ordered Mg0.5Zn0.5 [Pmma]
functional: PET-OMAD-S (machine-learned potential)
remark: doubtful: the cell and its end members may not have kept one structure
mixing energy relative to Mg and Zn in the P63/mmc structure: -76.09 meV/atom